With r2SCAN, we obtain for AlS [Imm2] a shortest Al–S distance of 2.30 Å.
With r2SCAN, we obtain for Al5Ir2La [Immm] a shortest Ir–Al distance of 2.37 Å and a shortest La–Ir distance of 3.30 Å.
Calculations on GaMoZr2 [P4/mmm] with r2SCAN yield a shortest Zr–Mo distance of 2.88 Å and a shortest Zr–Ga distance of 2.93 Å.
With r2SCAN, we obtain for Y8La [Fmm2] a dNN(Y–Y) of 3.52 Å and a shortest La–Y distance of 3.58 Å.